CsKCa2As2 [P4mm] by PBEsol => static dielectric constant 14.1
trigonal AlBaGeH [P3m1], +1.5% uniaxial strain parallel to [0001] by PBEsol (remark: doubtful) => static dielectric constant 20.3